Computed values

hexagonal Fe$_2$W (space group No. 194); r²SCAN; site magnetic moment (max.) 2.66 μ_B; μ$_{0M}$ 1.56 T; abs(P(E$_F$)) 10 %; FM stabilisation energy against the most favourable competing order 43 meV per magnetic atom
V6NiGe (space group Pm-3); r²SCAN; atomic volume 12.9 Å^3/atom
trigonal SnGaSbSe$_5$ (space group No. 156); r2SCAN+rVV10; heat of formation -0.42 eV per atom
tetragonal TaCu$_2$O$_4$ (space group No. 91); r²SCAN; net spin moment 0.14 μB/atom
AuInHfO5 (space group P21); r2SCAN+rVV10; atomic volume 12.4 Å^3/atom
rhombohedral Si$_4$O$_7$ (space group No. 148); r2SCAN+U; ρ 2.19 g/cc
triclinic Re$_3$HSe$_4$ (space group No. 2); the RPA on the volume (on r2SCAN's orbitals); RPA equilibrium volume 20.02 Å^3/atom
triclinic V$_6$BaO$_{16}$ (space group No. 2); r2SCAN+U; ρ 3.38 g/cc; energy above the convex hull of competing phases 22 meV atom⁻¹